Ba2Au4Ga3Ge (P-4m2) by r2SCAN → maximum ρλ over the transport axes 48.5 ×10⁻¹⁶ Ω m²